Calculated properties

bare Ni(111) surface, ordered monolayer of the alkyne C10H18 (R-C≡CH → RCC* + ½ H2, R = octyl), 3.85 molecules/nm², 1 per cell by BEEF-vdW on rev-vdW-DF2 geometries (remark: not checked against measurements; uncertain by about 0.2 μB) → adsorption-induced change in the spin magnetic moment of the ferromagnetic slab -1.2 μB per molecule